First-principles data

r2SCAN+rVV10 run on trigonal AsBr2Ca2Rb (P-3m1, #164) finished: formation enthalpy = -1.8 eV per atom
r²SCAN run on NiAlSi (F-43m) finished: formation enthalpy = -0.5 eV per atom
HSE run on Al2Ca3Ge3O12 garnet finished: formation enthalpy = -2.6 eV per atom
r²SCAN run on trigonal AgCu2Se6Y3 (P31m, #157) finished: formation enthalpy = -1.4 eV per atom